Simulation summary

InGaZnO4 (P2/m), Cr on Ga's site, with its cations ordered, net spin 1 μB at charge +2 and 2 μB at charge +1 / HSE06 + one-dimensional multiphonon theory (remark: the carrier changes its orbital on the way; other routes probably dominate; such values missed their lab check badly, and real capture can be far faster) / direct MPE hole capture cross section at 150 K (initial charge +1): 1.3e-23 cm² / direct MPE hole capture cross section at 450 K (initial charge +1): 2.2e-21 cm² / nonradiative hole capture coefficient at 300 K, direct multiphonon emission, for a centre initially in charge state +1: 3.4e-15 cm³/s / E<sub>a</sub> of the hole-capture cross-section σ<sub>p</sub>(T) around 300 K (initial charge state q = +1): 0.12 eV